Computed values

Crystal; Space group; Case; Theory; Remark; Calculated band gap E_g [eV]; experiment
InGaTe; -; thin (11-20)-oriented layer, slab thickness of about 8 Å; HSE12; -; 0.00; -
Fe4Al3; I4/mmm; (001) surface, 9.8 Å film; HSE06; -; 0.00; -
SrScCuTe₃; Cmcm, orthorhombic; -; r2SCAN; -; 0.53; -
ordered Zr₀.₈Ti₀.₂C; I4/mmm, tetragonal; -; PBEsol; -; 0.00; -
Nb₅Mn; P4/mmm, tetragonal; -; HSE06; -; 0.00; -
LaAuZn₂(001) slab; Cmcm, orthorhombic; d_slab = 13.5 Å; HSE06; -; 0.00; -
NbW₂Mo₄(110) slab; Fmmm, orthorhombic; d_slab = 5.1 Å; LDA; -; 0.00; -
Zr5TiTa2N2; I4/mmm; -; HSE06; -; 0.00; -
CuHg₂AlTe₃Se; Pc, monoclinic; -; PBEsol; doubtful: the gap is so narrow that the bands may be crossed or inverted; 0.04; -
Sc3CuO6; P-1; -; r2SCAN; -; 0.99; -
Ba4PbAt4; C2/m; -; HSE06; -; 0.77; -
TiVAl₂; I4/mmm, tetragonal; -; MVS; -; 0.00; -
NbRh; P4/mmm, tetragonal; -; HSE06; -; 0.00; band gap 0 eV (L1_0, a metal, no gap)
Cs₃RbSr₄Sb₄; I4mm, tetragonal; -; HSE06; -; 1.80; -
TaPt; Cmcm; (001) surface, 13.4 Å film; r2SCAN; -; 0.00; bulk TaPt (phase not stated): band gap 0 eV (a metal, no gap)
Cs₂MgZnTl₂F₈; Amm2, orthorhombic; -; MN12-SX; -; 5.28; -